First-principles data

With DFT-PBEsol, we obtain for a Zn dopant on a Cu site (Zn_{Cu}) in ordered CuBS0.5Se1.5 (C2) (1 in 8) a substitution energy E_sub of 1.23 eV. Calculations on an Al dopant on a Zn site (Al_{Zn}) (next to 4 Au and 4 Zn) in Au1 Zn2 Zr1 (F-43m) (1 in 16) with AM05 (remark: doubtful: it includes the strain energy of another functional's geometry) yield a substitution energy E_sub of -0.04 eV. Calculations on Cr substituting for Ti (11-fold site) in Ti (P6/mmm) (1 in 36) with MACE-MPA-0 (machine-learned potential) yield a substitution energy E_sub of 0.65 eV. Calculations on Hg substituting for Tl in Y3Tl (R-3m) (under +0.75% of biaxial strain in the (111) plane, 1 in 9) with MACE-MPA-0 (machine-learned potential) yield a substitution energy E_sub of 0.11 eV. Calculations on Sn substituting for Ni in ZrNi2Si2 (I4/mmm) (1 in 10) with DFT-r2SCAN yield a substitution energy E_sub of 3.27 eV. Calculations on a Sr dopant on a La site (Sr_{La}) in Ag1 La1 Mg2 (F-43m) (1 in 8) with SOGGA yield a substitution energy E_sub of 0.73 eV. Calculations on Cu substituting for Te in hexagonal GaTe (P63/mmc) (1 in 16) with HSE06+D3(BJ) yield a substitution energy E_sub of 3.19 eV. With DFT-PBEsol, we obtain for a Zn dopant on a Pd site (Zn_{Pd}) (next to 2 Au and 10 Pd) in Au1 Pd7 (Fm-3m) (1 in 28) a substitution energy E_sub of -1.41 eV. With DFT-PBEsol, we obtain for a Sb dopant on a Sn site (Sb_{Sn}) in a sheet of tin dioxide (1 in 12) (remark: doubtful: two programs disagree under PBEsol) a substitution energy E_sub of 1.65 eV. With DFT-HSE06, we obtain for a Br dopant on an O site (Br_{O}) (site 3 of 3) in Ba3 La4 O9 (R3) (1 in 18) a substitution energy E_sub of 3.03 eV. Calculations on a Cu dopant on a Pt site (Cu_{Pt}) in As1 Pt1 (P-3m1) (1 in 18) with TM (remark: doubtful: it includes the strain energy of another functional's geometry) yield a substitution energy E_sub of 1.04 eV. With DFT-r2SCAN, we obtain for In substituting for Mo in Cs2MoBr6 (Fm-3m) (1 in 4) a substitution energy E_sub of -0.60 eV. With r²SCAN+rVV10, we obtain for a Na dopant on a vanadium site (Na_{V}) in A15 V3Pd (1 in 24) a substitution energy E_sub of 2.91 eV. With r²SCAN+rVV10, we obtain for As substituting for Ge in Hf2Ge (I4/mcm) (1 in 8) (remark: doubtful: it includes the strain energy of another functional's geometry) a substitution energy E_sub of -0.62 eV. Calculations on Cd substituting for Sc (next to 12 Co, 1 Sc and 3 Zr) in Sc3ZrCo8 (R3m) (1 in 9) with DFT-r2SCAN yield a substitution energy E_sub of -3.80 eV. Calculations on S substituting for P (next to 3 Fe and 6 Ti) in TiFeP (P-62m) (1 in 9) with r²SCAN+SOC yield a substitution energy E_sub of 0.47 eV. Calculations on a Te dopant on a Se site (Te_{Se}) (site 1 of 2) in 4H(b)-tantalum diselenide (1 in 24) with DFT-r2SCAN (remark: doubtful: it includes the strain energy of another functional's geometry) yield a substitution energy E_sub of 0.87 eV. Calculations on a Sn dopant on an In site (Sn_{In}) in Ag1 Cl6 In1 Li2 (R3) (1 in 4) with DFT-HSE06 yield a substitution energy E_sub of 1.48 eV. With DFT-PBEsol, we obtain for a N dopant on an O site (N_{O}) (4-fold site) in Ni3 O8 (R-3) (1 in 24) (remark: not the ground state) a substitution energy E_sub of 0.56 eV. With DFT-r2SCAN, we obtain for an Ir dopant on a Mg site (Ir_{Mg}) in LiNbO3-type magnesium titanate (R3c) (1 in 8) a substitution energy E_sub of 7.07 eV. With DFT-PBEsol, we obtain for a Ge dopant on a Bi site (Ge_{Bi}) (next to 1 Sb and 5 Se) in Bi3 Sb1 Se3 (P21/m) (1 in 12) a substitution energy E_sub of 0.83 eV. With AM05, we obtain for a Pd dopant on a Cu site (Pd_{Cu}) (next to 4 Al and 8 Cu) in Al4 Cu5 (I4/mmm) (1 in 15) (remark: doubtful: it includes the strain energy of another functional's geometry) a substitution energy E_sub of -1.28 eV. Calculations on a Se dopant on a Te site (Se_{Te}) (6-fold site) in rhombohedral bismuth telluride (R-3m) (1 in 21) with rVV10 yield a substitution energy E_sub of -0.25 eV. Calculations on As substituting for N (next to 4 Hf) in LaCuHf2N4 (Cmcm) (1 in 16) with SevenNet-0+D3(BJ) (machine-learned potential) yield a substitution energy E_sub of 3.12 eV. Calculations on a K dopant on a Ba site (K_{Ba}) in Ba1 Se2 Te1 (P4mm) (1 in 8) with MACE-MPA-0 (machine-learned potential) yield a substitution energy E_sub of 1.85 eV. Calculations on Ta substituting for Nb in a sheet of NbSn3S8 (1 in 4) with DFT-HSE06 (remark: doubtful: it includes the strain energy of another functional's geometry) yield a substitution energy E_sub of -0.27 eV. With MACE-MPA-0 (machine-learned potential), we obtain for Pd substituting for Ir in Ir2Co3 (I4/mmm) (1 in 10) a substitution energy E_sub of 0.36 eV. Calculations on Se substituting for I in a sheet of RhClI2 (1 in 16) with DFT-r2SCAN yield a substitution energy E_sub of 0.65 eV. Calculations on a Zn dopant on a Ge site (Zn_{Ge}) (7-fold site) in Al6 Ge4 Pt1 Y2 (R-3m) (1 in 16) with DFT-PBEsol yield a substitution energy E_sub of 0.92 eV. Calculations on Sr substituting for Ta (site 1 of 2) in TaSe3 (P21/m) (1 in 12) with DFT (LDA) (remark: doubtful: it includes the strain energy of another functional's geometry) yield a substitution energy E_sub of 1.42 eV. With r²SCAN+SOC, we obtain for Ge substituting for In in Pd3Cu3In2 (Pmmm) (1 in 8) (remark: doubtful: it includes the strain energy of another functional's geometry) a substitution energy E_sub of 0.59 eV. Calculations on a Nb dopant on a W site (Nb_{W}) (site 1 of 3) in ordered W0.75Mo0.25S1.25Te0.75 (P3m1) (1 in 9) with SevenNet-0 (machine-learned potential) (remark: doubtful: it includes the strain energy of another functional's geometry) yield a substitution energy E_sub of -0.67 eV.